First-principles data

Ga3O7P [#160], chlorine substitutional on oxygen, 9b position, fractional coordinates 0.21, 0.79, 0.77, optimal growth conditions for forming the defect | r2SCAN with HSE06 band edges | defect formation enthalpy with the Fermi energy at midgap 0.61 eV
TiZrPb2O6 [#160], arsenic substitutional on titanium, defect formation energy minimized over growth conditions | r2SCAN with HSE06 band edges | defect formation enthalpy with the Fermi energy at midgap 1.02 eV
NbYO4 [#12], oxygen vacancy defect, most favourable growth environment for this defect, position 4i, (x, y, z) = (0.13, 0, 0.97) | r2SCAN with HSE06 band edges (remark: further charges may be stable; By its imaginary polar vibration the perfect crystal would distort at 0 K, and these numbers are for the undistorted form) | defect formation enthalpy with the Fermi energy at midgap -0.29 eV
Y2SrO4 [#63], gadolinium substitutional on yttrium, defect formation energy minimized over growth conditions | r2SCAN with HSE06 band edges | defect formation enthalpy with the Fermi energy at midgap 0.04 eV
SnSrO3 [#74], aluminum substitutional on tin, defect formation energy minimized over growth conditions | r2SCAN with HSE06 band edges (remark: further charges may be stable; The perfect crystal gains by a distortion that a defect or a carrier set off in another calculation, so it is probably unstable at 0 K, and these numbers are for the undistorted form) | defect formation enthalpy with the Fermi energy at midgap 1.08 eV
ZnBaP2O7 [#2], nitrogen substitutional on oxygen, most favourable growth environment for this defect, position 2i, (x, y, z) = (0.27, 0.63, 0.09) | r2SCAN with HSE06 band edges | defect formation enthalpy with the Fermi energy at midgap 1.48 eV
Sn5W8O22 [P63/m], Cl on O's site, site 2a at 0 0 0.25, in the growth that favours it most | r2SCAN with HSE06 band edges (remark: further charges may be stable) | defect formation enthalpy with the Fermi energy at midgap 0.71 eV
RbNdMo2O8 [Pbcn], Mo on Nd's site, in the growth that favours it most | r2SCAN with HSE06 band edges | defect formation enthalpy with the Fermi energy at midgap 0.78 eV
GaZnON [#29], holmium substitutional on zinc, in equilibrium with the competing phases the host would decompose into | r2SCAN with HSE06 band edges (remark: further charges may be stable) | defect formation enthalpy with the Fermi energy at midgap 1.00 eV
Ti4Ba2O9F2 [#12], chromium substitutional on titanium, most favourable growth environment for this defect, position 4i, (x, y, z) = (0.17, 0, 0.23) | r2SCAN with HSE06 band edges (remark: further charges may be stable) | defect formation enthalpy with the Fermi energy at midgap 0.78 eV
SrBa4O5 [#87], lanthanum substitutional on barium, defect formation energy minimized over growth conditions | r2SCAN with HSE06 band edges (remark: further charges may be stable) | defect formation enthalpy with the Fermi energy at midgap -1.61 eV
minrecordite (CaZnC2O6), aluminum substitutional on zinc, defect formation energy minimized over growth conditions | r2SCAN with HSE06 band edges (remark: further charges may be stable) | defect formation enthalpy with the Fermi energy at midgap 0.41 eV
BaAl2P4O14 [#2], silicon substitutional on aluminum, defect formation energy minimized over growth conditions | r2SCAN with HSE06 band edges | defect formation enthalpy with the Fermi energy at midgap 0.78 eV
Ba2BO3Br [#164], fluorine substitutional on oxygen, defect formation energy minimized over growth conditions | r2SCAN with HSE06 band edges (remark: further charges may be stable) | defect formation enthalpy with the Fermi energy at midgap 0.27 eV
TaYBa2O6 [#87], hydrogen interstitial, defect formation energy minimized over growth conditions | r2SCAN with HSE06 band edges | defect formation enthalpy with the Fermi energy at midgap 0.84 eV
GeSi2O6 [#15], antimony substitutional on germanium, defect formation energy minimized over growth conditions | r2SCAN with HSE06 band edges | defect formation enthalpy with the Fermi energy at midgap 1.86 eV
VBiCa2O6 [#36], lead substitutional on bismuth, defect formation energy minimized over growth conditions | r2SCAN with HSE06 band edges | defect formation enthalpy with the Fermi energy at midgap -0.13 eV
CuNb13O33 [C2/m], Mg on Cu's site, in the growth that favours it most | r2SCAN with HSE06 band edges (remark: further charges may be stable; By its imaginary polar vibration the perfect crystal would distort at 0 K, and these numbers are for the undistorted form) | defect formation enthalpy with the Fermi energy at midgap 1.24 eV
anti-CdCl2-type Cs2O, chlorine substitutional on oxygen, defect formation energy minimized over growth conditions | r2SCAN+rVV10 with HSE06 band edges (remark: further charges may be stable) | defect formation enthalpy with the Fermi energy at midgap 0.09 eV
NbAlBaO5 [#15], titanium substitutional on niobium, defect formation energy minimized over growth conditions | r2SCAN with HSE06 band edges (remark: further charges may be stable) | defect formation enthalpy with the Fermi energy at midgap 0.60 eV
HfBaN2 [#129], hafnium interstitial, defect formation energy minimized over growth conditions | r2SCAN with HSE06 band edges (remark: further charges may be stable) | defect formation enthalpy with the Fermi energy at midgap 0.82 eV
Li8N2Te [I41md], S on N's site, in the growth that favours it most | r2SCAN with HSE06 band edges (remark: further charges may be stable) | defect formation enthalpy with the Fermi energy at midgap 0.62 eV
CdSO4·H2O [#14], hydrogen vacancy defect, Wyckoff position 4e (0.43, 0.07, 0.3), at the chemical potential limit most favorable to the defect | r2SCAN with HSE06 band edges | defect formation enthalpy with the Fermi energy at midgap 0.98 eV
GaIn3O6 [#148], manganese substitutional on gallium, Wyckoff 3a (0, 0, 0), at the chemical potential limit that most favors the defect | r2SCAN with HSE06 band edges (remark: further charges may be stable) | defect formation enthalpy with the Fermi energy at midgap -1.16 eV